Task: estimate the r2SCAN meta-GGA result for tetragonal Cu2 Fe1 Rh5 (I4/mmm).
Answer: number of electrons in occupied 3d states per Fe atom 6.4, occupied Fe 3d band centre relative to EF -3.62 eV, number of electrons in occupied 4d states per Rh atom 8.3, occupied Rh 4d band centre relative to EF -2.75 eV, number of electrons in occupied 3d states per Cu atom 9.7 and occupied Cu 3d band centre relative to EF -2.69 eV

Q: What does r2SCAN+rVV10 give for monoclinic C8H13NO3S (P2_1)?
A: The number of electrons in occupied 2p states per N atom is 3.7, the normalized first moment of the occupied N 2p projected density of states about the VBM is -4.25 eV, the number of electrons in occupied 3p states per S atom is 1.4 and the normalized first moment of the occupied S 3p projected density of states about the VBM is -7.03 eV.

Q: What does r2SCAN meta-GGA give for tetragonal In15 Mg1 Sn4 (P4/mmm)?
A: The number of electrons in occupied 5s states per In atom is 1.3, the occupied In 5s band centre relative to EF is -4.60 eV, the number of electrons in occupied 5p states per In atom is 1.8, the occupied In 5p band centre relative to EF is -3.67 eV, the number of electrons in occupied 5s states per Sn atom is 1.6 and the occupied Sn 5s band centre relative to EF is -6.49 eV.

Task: estimate the r2SCAN meta-GGA result for BaV2SiO8 (P-3).
Answer: number of electrons in occupied 2p states per O atom 4.9 and normalized first moment of the occupied O 2p projected density of states about the VBM -2.30 eV

Q: What does r2SCAN meta-GGA give for tetragonal Fr1 O10 Sr2 Ta3 (P4/mmm)?
A: The number of electrons in occupied 5d states per Ta atom is 2.4, the normalized first moment of the occupied Ta 5d projected density of states about the VBM is -3.46 eV, the number of electrons in occupied 2p states per O atom is 5.0 and the normalized first moment of the occupied O 2p projected density of states about the VBM is -2.12 eV.

Q: What does r2SCAN meta-GGA give for Tb2Nb3Ge4 (Pnma)?
A: The number of electrons in occupied 4p states per Ge atom is 2.9 and the occupied Ge 4p band centre relative to EF is -2.91 eV.

Q: What does r2SCAN meta-GGA give for tetragonal Mg3 Rh4 W1 (P4/mmm)?
A: The number of electrons in occupied 5d states per W atom is 4.8, the occupied W 5d band centre relative to EF is -3.21 eV, the number of electrons in occupied 4d states per Rh atom is 8.7 and the occupied Rh 4d band centre relative to EF is -2.46 eV.

Task: estimate the r2SCAN meta-GGA result for trigonal O6 Pt1 Te1 Zn1 (P-31c).
Answer: number of electrons in occupied 3d states per Zn atom 9.9, normalized first moment of the occupied Zn 3d projected density of states about the VBM -4.89 eV, number of electrons in occupied 5d states per Pt atom 7.6, normalized first moment of the occupied Pt 5d projected density of states about the VBM -3.71 eV, number of electrons in occupied 5s states per Te atom 0.8 and normalized first moment of the occupied Te 5s projected density of states about the VBM -10.11 eV